DFT results

When SnSi4Ge5 in I-4m2 (+1% uniaxial strain along [001]) is calculated with PBEsol, the strain energy E$_{s}$ is 0.637 meV/atom and the σ (uniaxial, tension positive) is 0.969 GPa.
We ran PBE+U on rhombohedral LiCr$_{3}$Co$_{2}$O$_{8}$ in No. 160 and found that its mean atomic volume is 10.3 Å^3/atom.
When tetragonal SrAsNO$_{2}$ in No. 140 (lattice parameters set to SrSbNO$_{2}$ values) is calculated with PBEsol, the mean NN distance is 2.165 Å and the mean distance between the arsenic site and the 6 closest atoms is 2.014 Å.
When CSi3 in P3m1 is calculated with PBE, the DOS near E$_{F}$ (about ±0.2 eV) is 0.211 states/eV per atom and the ⟨v$_{F}$⟩ is 5.121 10⁵ m/s.
When monoclinic GeCSi$_{10}$ in No. 8 is calculated with PET-MAD-S 1.6 (machine-learned potential), the mean atomic volume is 18.6 Å^3/atom.
When trigonal NbMoN$_{2}$ in No. 164 (+3% (11$\bar{2}$0) biaxial strain, out-of-plane dimension fixed) is calculated with PBEsol, the calculated bandgap energy is 0.00 eV.
When ScPb2BiO6 in Pmm2 is calculated with PBEsol, the mean atomic volume is 14.5 Å^3/atom.
We ran PBEsol on orthorhombic Sc$_{3}$TaO$_{7}$ in No. 20 and found that its formation energy is -3.37 eV/atom.
We ran PBEsol on orthorhombic TaRuO$_{4}$ in No. 65 and found that its DOS near E$_{F}$ (about ±0.2 eV) is 0.621 states/eV per atom.
When SnSi3C4 in P3m1 (+3% biaxial strain in the (0001) plane) is calculated with PBE, the calculated bandgap energy is 1.36 eV.
We ran PBE on monoclinic BaSrTi$_{2}$O$_{6}$ in No. 6 (under uniaxial strain of +3% in the [100] direction, other dimensions fixed) (remark: doubtful) and found that its hole effective mass (harmonic mean over directions) is 1.309 m₀.
When Ge9Si in I-4m2 (+3.38% shear strain between [001] and [110]) is calculated with LDA, the calculated bandgap energy is 0.00 eV.